First-principles data

crystal	system	functional	remark	²H quadrupole coupling constant C_Q [MHz]	electric field gradient asymmetry parameter
amorphous In-Ga oxide (In:Ga = 1:1)	H atom (neighbours In at 1.75 Å (which has 4 O), In at 1.93 Å (5 O); nearest O at 2.33 and 2.71 Å) at an O vacancy with one H 3.4 Å away (charge -1; as H on metal; the missing O was bonded to 3 In and 1 Ga; the metals nearest to the vacant site are In at 1.5 Å, In at 2.0 Å, Ga at 2.2 Å, In at 3.3 Å and Ga at 3.6 Å)	LAK on r²SCAN geometries	such values missed their lab check, which had only other elements; a learned potential made the glass; metals trap two of the electrons, and in HSE06 such forms are almost never as stable as charge +1	0.088	0.08
amorphous indium gallium zinc oxide with an atomic ratio of In:Ga:Zn = 1:3:2	H atom (neighbours In at 1.79 Å (which has 4 O), Zn at 2.11 Å (4 O); nearest O at 2.52 and 2.66 Å) at an O vacancy with one H 2.5 Å away (charge -1; as H on metal; the missing O was bonded to 2 In, 1 Ga and 1 Zn; the metals nearest to the vacant site are In at 1.8 Å, In at 1.9 Å, Ga at 2.3 Å, Zn at 2.5 Å and Zn at 3.7 Å)	r²SCAN	such values missed their lab check, which had only other elements; a learned potential made the glass; metals trap two of the electrons, and in HSE06 such forms are almost never as stable as charge +1	0.047	0.27